formula & space group & system & method & remark & result \\
\hline
TaMoN & P4/nmm & dilute B at the N position & r2SCAN meta-GGA & with a chemical potential of -2.13 eV for the replaced atom & enthalpy of solution from the pure element -0.44 eV \\
Ag$_{3}$CrF$_{7}$ & Cm & - & r2SCAN meta-GGA & - & Cr–F nearest-neighbor distance 1.86 angstrom; Ag–F nearest-neighbor distance 2.14 angstrom \\
scheelite-type CaMoO4 & I41/a & (001) surface, ending in 2 O over CaMo & r2SCAN meta-GGA & - & outward relaxation of surface O atoms relative to the slab center -0.04 angstrom \\
MnCoAl$_{2}$ & P4/mmm & - & r2SCAN meta-GGA & - & V/N 12.4 Å3/atom \\